gas-phase reaction Ti(iBu)(NMe2)3 → Ti(NMe2)3 + iBu | ωB97M(2)//PBE0-D3(BJ) | BDE_298: 269.6 kJ/mol
gas-phase reaction SiCl3(NHMe) → SiCl3 + NHMe | PBE0-D3(BJ) (remark: not checked against measurements) | BDE_298: 411.6 kJ/mol | ΔS_rxn at 298 K and 1 bar: 170 J/(mol K)
gas-phase reaction BHBr2 → BHBr + Br | ωB97M-V//PBE0-D3(BJ) (remark: not checked against measurements) | BDE_298: 427.5 kJ/mol | ΔG_rxn at 298 K and 1 bar: 387 kJ/mol | ΔG_rxn at 500 K and 1 bar: 360 kJ/mol | ΔG_rxn at 700 K and 1 bar: 332 kJ/mol
gas-phase reaction SiH3I → SiH2I + H | ωB97M(2)//PBE0-D3(BJ) | BDE_298: 377.7 kJ/mol
gas-phase reaction Zr(NMe2)3(SH) → Zr(NMe2)3 + SH | PBE0-D3(BJ) (remark: not checked against measurements) | BDE_298: 396.7 kJ/mol | ΔS_rxn at 298 K and 1 bar: 140 J/(mol K)
gas-phase reaction PMe2(SiH3) → PMe2 + SiH3 | r²SCAN-D4//PBE0-D3(BJ) | BDE_298: 264.3 kJ/mol
the gas-phase reaction AlH2Me → AlHMe + H | r²SCAN-D4//PBE0-D3(BJ) (remark: not checked against measurements) | BDE_298: 338.2 kJ/mol
gas-phase reaction CdI2 → CdI + I | PBE0-D3(BJ) | BDE_298: 275.7 kJ/mol | ΔS_rxn at 298 K and 1 bar: 138 J/(mol K)
the gas-phase reaction P(NH2)3 → P(NH2)2 + NH2 | ωB97M-V//PBE0-D3(BJ) (remark: not checked against measurements) | BDE_298: 349.9 kJ/mol | ΔG_rxn at 298 K and 1 bar: 298 kJ/mol | ΔG_rxn at 500 K and 1 bar: 263 kJ/mol | ΔG_rxn at 700 K and 1 bar: 229 kJ/mol
gas-phase reaction WCl5(NMe3) → WCl5 + NMe3 | ωB97M(2)//PBE0-D3(BJ) (remark: this method missed its lab check; spin-orbit coupling is treated only roughly) | BDE_298: 110.2 kJ/mol
gas-phase reaction ZrF2(OH)2 → ZrF(OH)2 + F | r²SCAN-D4//PBE0-D3(BJ) (remark: not checked against measurements) | BDE_298: 646.7 kJ/mol
the gas-phase reaction BrF3 → BrF2 + F | ωB97M-V//PBE0-D3(BJ) (remark: not checked against measurements) | BDE_298: 234.7 kJ/mol | ΔG_rxn at 298 K and 1 bar: 193 kJ/mol | ΔG_rxn at 500 K and 1 bar: 164 kJ/mol | ΔG_rxn at 700 K and 1 bar: 136 kJ/mol
gas-phase reaction FeI2 → FeI + I | r²SCAN-D4//PBE0-D3(BJ) (remark: a ground state's spin is unsure) | BDE_298: 329.9 kJ/mol
the gas-phase reaction SiHBr3 → SiBr3 + H | ωB97M-V//PBE0-D3(BJ) | BDE_298: 371.3 kJ/mol | ΔG_rxn at 298 K and 1 bar: 335 kJ/mol | ΔG_rxn at 500 K and 1 bar: 311 kJ/mol | ΔG_rxn at 700 K and 1 bar: 285 kJ/mol
the gas-phase reaction Sb(OEt)3 → Sb(OEt)2 + OEt | PBE0-D3(BJ) (remark: not checked against measurements) | BDE_298: 300.1 kJ/mol | ΔS_rxn at 298 K and 1 bar: 190 J/(mol K)
gas-phase reaction NHF2 → NF2 + H | r²SCAN-D4//PBE0-D3(BJ) (remark: not checked against measurements) | BDE_298: 283.8 kJ/mol
the gas-phase reaction Pt(PF3)4 → Pt(PF3)3 + PF3 | ωB97M(2)//PBE0-D3(BJ) (remark: not checked against measurements) | BDE_298: 123.7 kJ/mol
gas-phase reaction SnCl3(OH) → SnCl2(OH) + Cl | ωB97M-V//PBE0-D3(BJ) | BDE_298: 353.1 kJ/mol | ΔG_rxn at 298 K and 1 bar: 313 kJ/mol | ΔG_rxn at 500 K and 1 bar: 285 kJ/mol | ΔG_rxn at 700 K and 1 bar: 256 kJ/mol
the gas-phase reaction CrO2Et2 → CrO2Et + Et | ωB97M(2)//PBE0-D3(BJ) | BDE_298: 226.1 kJ/mol
gas-phase reaction LaCp2(OH) → LaCp2 + OH | r²SCAN-D4//PBE0-D3(BJ) (remark: not checked against measurements) | BDE_298: 503.2 kJ/mol
the gas-phase reaction BF3(NH2Me) → BF3 + MeNH2 | PBE0-D3(BJ) (remark: this method missed its lab check) | BDE_298: 108.5 kJ/mol | ΔS_rxn at 298 K and 1 bar: 160 J/(mol K)
gas-phase reaction Zn(CH2tBu)Cl → ZnCl + CH2tBu | ωB97M(2)//PBE0-D3(BJ) (remark: the same calculation in ωB97M-V missed its lab check) | BDE_298: 310.0 kJ/mol
the gas-phase reaction S(NMe2)2 → S(NMe2) + NMe2 | r²SCAN-D4//PBE0-D3(BJ) (remark: not checked against measurements) | BDE_298: 177.4 kJ/mol
gas-phase reaction WF5Cl → WF5 + Cl | ωB97M(2)//PBE0-D3(BJ) | BDE_298: 321.2 kJ/mol
gas-phase reaction WCl5(OMe2) → WCl5 + Me2O | ωB97M(2)//PBE0-D3(BJ) (remark: this method missed its lab check; spin-orbit coupling is treated only roughly) | BDE_298: 81.1 kJ/mol
the gas-phase reaction ZnCpMe → ZnCp + Me | CCSD(T)//PBE0-D3(BJ) (remark: the same calculation in ωB97M-V missed its lab check) | BDE_298: 309.4 kJ/mol
gas-phase reaction Sn(dmae)2 → Sn(dmae) + dmae, dmae: 2-dimethylaminoethoxo | ωB97M-V//PBE0-D3(BJ) (remark: not checked against measurements) | BDE_298: 394.9 kJ/mol | ΔG_rxn at 298 K and 1 bar: 328 kJ/mol | ΔG_rxn at 500 K and 1 bar: 281 kJ/mol | ΔG_rxn at 700 K and 1 bar: 235 kJ/mol
gas-phase reaction Sr(dmap)2 → Sr(dmap) + dmap, dmap: 1-dimethylamino-2-propoxo | ωB97M(2)//PBE0-D3(BJ) (remark: not checked against measurements) | BDE_298: 431.5 kJ/mol
gas-phase reaction Pd(CO)3 → Pd(CO)2 + CO | ωB97M(2)//PBE0-D3(BJ) (remark: not checked against measurements) | BDE_298: 74.8 kJ/mol
gas-phase reaction Ir(MeCp)(C4H6) → Ir(MeCp) + butadiene, C4H6: butadiene | ωB97M-V//PBE0-D3(BJ) (remark: not checked against measurements) | BDE_298: 454.0 kJ/mol | ΔG_rxn at 298 K and 1 bar: 388 kJ/mol | ΔG_rxn at 500 K and 1 bar: 343 kJ/mol | ΔG_rxn at 700 K and 1 bar: 298 kJ/mol
gas-phase reaction SiEtF3 → SiF3 + Et | ωB97M-V//PBE0-D3(BJ) | BDE_298: 414.8 kJ/mol | ΔG_rxn at 298 K and 1 bar: 359 kJ/mol | ΔG_rxn at 500 K and 1 bar: 321 kJ/mol | ΔG_rxn at 700 K and 1 bar: 283 kJ/mol
gas-phase reaction SiHMe(OEt)2 → SiH(OEt)2 + Me | PBE0-D3(BJ) | BDE_298: 383.9 kJ/mol | ΔS_rxn at 298 K and 1 bar: 171 J/(mol K)